When an O atom (bonded to 2 Ga and 1 Zn; to 3 Ga without the defect; 1.62 Å from the defect) at an O vacancy (charge 0; the missing O was bonded to 2 Ga and 1 Zn; nearest metals Ga at 1.1 Å, Zn at 2.1 Å, Ga at 2.8 Å, Ga at 3.0 Å and Ga at 3.2 Å) in amorphous form of InGaZnO4 is calculated with HSE06 on r2SCAN geometries (remark: such values missed their lab check; a learned potential made the glass), the quadrupole coupling C_Q of ¹⁷O is 4.39 MHz.